Computed values

Formula  Symmetry  Case  Theory  Theoretical lowest direct band-gap energy E_dir [eV]
MgPb3TeSe3  P1, #1  lattice fixed to that of MgCd3TeSe3  r2SCAN  1.082